First-principles data

Calculations on ScAu (#221) with r²SCAN yield a DOS(E<sub>F</sub>) (with SOC) of 0.63 per eV per atom. With r2SCAN+rVV10, we obtain for Y<sub>4</sub>SnBiSe<sub>2</sub> (#10) a DOS(E<sub>F</sub>) (with SOC) of 0.27 per eV per atom. Calculations on Pa1 Rb2 S4 Sc1 (P2/m, #10) with r2SCAN+rVV10 yield a DOS(E<sub>F</sub>) (with SOC) of 0.45 per eV per atom. Calculations on Ca<sub>2</sub>Y<sub>3</sub>Te<sub>6</sub> (#12) with r2SCAN+rVV10 yield a DOS(E<sub>F</sub>) (with SOC) of 0.28 per eV per atom. With r²SCAN, we obtain for MgIrPdAl (#216) a DOS(E<sub>F</sub>) (with SOC) of 0.34 per eV per atom. Calculations on K<sub>3</sub>Tl<sub>2</sub>PtO<sub>6</sub> (#12) with r²SCAN yield a DOS(E<sub>F</sub>) (with SOC) of 0.32 per eV per atom. With r²SCAN, we obtain for Ta3V2W (Cmmm) a DOS(E<sub>F</sub>) (with SOC) of 0.88 per eV per atom and a cohesive energy with SOC of 6.61 eV per atom. Calculations on Sc<sub>4</sub>BiAsTe<sub>2</sub> (#10) with r²SCAN yield a DOS(E<sub>F</sub>) (with SOC) of 0.54 per eV per atom. With r²SCAN, we obtain for ZnIn<sub>8</sub>Sn<sub>2</sub> (#12) a DOS(E<sub>F</sub>) (with SOC) of 0.39 per eV per atom. With r²SCAN, we obtain for CoPt<sub>2</sub>Ge<sub>4</sub> (#12) a DOS(E<sub>F</sub>) (with SOC) of 0.23 per eV per atom. Calculations on SrPt2Au4 (I4/mmm) with r²SCAN yield a DOS(E<sub>F</sub>) (with SOC) of 0.41 per eV per atom. Calculations on CrPt<sub>7</sub> (#225) with r²SCAN yield a DOS(E<sub>F</sub>) (with SOC) of 1.42 per eV per atom and a cohesive energy with SOC of 5.10 eV per atom. With r2SCAN+rVV10, we obtain for scandium(III) telluride (#71) a DOS(E<sub>F</sub>) (with SOC) of 0.008 per eV per atom. With r²SCAN, we obtain for Sc<sub>2</sub>CuAgSn<sub>2</sub> (#156) a DOS(E<sub>F</sub>) (with SOC) of 0.16 per eV per atom. With r²SCAN, we obtain for Ti4MoIr3 (I4/mmm) a DOS(E<sub>F</sub>) (with SOC) of 0.51 per eV per atom. Calculations on CsSnI2Br perovskite (P4/mmm) with r2SCAN+rVV10 yield a DOS(E<sub>F</sub>) (with SOC) of 0.001 per eV per atom. With r²SCAN, we obtain for Th<sub>6</sub>C<sub>3</sub>N<sub>2</sub>H (#12) a DOS(E<sub>F</sub>) (with SOC) of 0.41 per eV per atom. Calculations on PdRhTe<sub>3</sub> (#36) with r²SCAN yield a DOS(E<sub>F</sub>) (with SOC) of 0.63 per eV per atom. Calculations on YHfPt<sub>4</sub>Si<sub>2</sub> (#38) with r²SCAN yield a DOS(E<sub>F</sub>) (with SOC) of 0.28 per eV per atom and a cohesive energy with SOC of 6.13 eV per atom. Calculations on TaNi<sub>4</sub>Rh (#216) with r²SCAN yield a DOS(E<sub>F</sub>) (with SOC) of 0.75 per eV per atom and a cohesive energy with SOC of 5.47 eV per atom. With r²SCAN, we obtain for BaCaLa2Pt (P4/mmm) a DOS(E<sub>F</sub>) (with SOC) of 0.90 per eV per atom. Calculations on LaAg<sub>2</sub>Sn (#194) with r²SCAN yield a DOS(E<sub>F</sub>) (with SOC) of 0.80 per eV per atom. With r²SCAN, we obtain for Y5Ir3 (P4/ncc) a DOS(E<sub>F</sub>) (with SOC) of 0.60 per eV per atom and a cohesive energy with SOC of 5.76 eV per atom. With r²SCAN, we obtain for Ni<sub>9</sub>Sn<sub>2</sub>Ge (#123) a DOS(E<sub>F</sub>) (with SOC) of 0.47 per eV per atom. Calculations on CrFe3Ir12 (P4/mmm) with r²SCAN yield a DOS(E<sub>F</sub>) (with SOC) of 0.83 per eV per atom and a cohesive energy with SOC of 6.00 eV per atom. With r²SCAN, we obtain for ScAu<sub>6</sub>Zn<sub>6</sub> (#71) a DOS(E<sub>F</sub>) (with SOC) of 0.33 per eV per atom. Calculations on ZrNb<sub>2</sub>Sb (#63) with r²SCAN yield a DOS(E<sub>F</sub>) (with SOC) of 0.60 per eV per atom. Calculations on ScAu<sub>4</sub>Zn<sub>2</sub>Al (#166) with r²SCAN yield a DOS(E<sub>F</sub>) (with SOC) of 0.34 per eV per atom. Calculations on Ni<sub>6</sub>IrCu (#123) with r²SCAN yield a DOS(E<sub>F</sub>) (with SOC) of 0.84 per eV per atom and a cohesive energy with SOC of 4.69 eV per atom. With r²SCAN, we obtain for BaAuGe<sub>3</sub> (#107) a DOS(E<sub>F</sub>) (with SOC) of 0.24 per eV per atom. With r²SCAN, we obtain for CaPd<sub>6</sub>Sn<sub>4</sub> (#187) a DOS(E<sub>F</sub>) (with SOC) of 0.30 per eV per atom. Calculations on WRhPdPt (#99) with r²SCAN yield a DOS(E<sub>F</sub>) (with SOC) of 0.72 per eV per atom.